Simulation summary

formula, case, method, "nearest-neighbour Br–Al distance, charge state 0 [Å]", off-centre displacement of the Br atom at charge 0 [Å]
α-AlF3, Br at the F position (Br_F), r2SCAN, 2.28, 0.72